Simulation summary

Formula & Theory & d$_{min}$(C–Ru), adsorbate C to surface Ru [angstrom] & max. C-C bond length (adsorbate) [angstrom] & d_C–H of the adsorbed species [angstrom] \\
\hline
adsorbed CH$_{3}$C(C)C on Ru(0001) & rev-vdW-DF2 & 2.00 & 1.50 & 1.10 \\